First-principles data

## bilayer of GaSe-type Ga2SSe (Se-Ga-Ga-S from the bottom) on ZrS2 midway between AbC AccA and AbC BaaB stacking, site order bottom to top, uppercase = anion, coherently strained layers
optB86b-vdW results
remark: not checked against measurements; sensitive to the choice of valence shells
energy relative to AbC AccA stacking: 20.19 meV per unit cell
vdW gap d_vdW (atomic plane to atomic plane): 3.192 Å